We ran PBEsol on r²SCAN+rVV10 geometries on NaTaO3 (perovskite) ((110) film at +2% biaxial strain, space group Pna21, pseudocubic axes a ≤ b) (remark: not checked against measurements) and found that its average a-axis dynamical effective charge of sodium is 1.08 e, its average Z*bb(Na) is 1.08 e, its Born effective charge along c averaged over all Na ions is 1.10 e, its average a-axis dynamical effective charge of tantalum is 8.34 e, its average Z*bb(Ta) is 8.34 e and its Born effective charge along c averaged over all Ta ions is 8.16 e.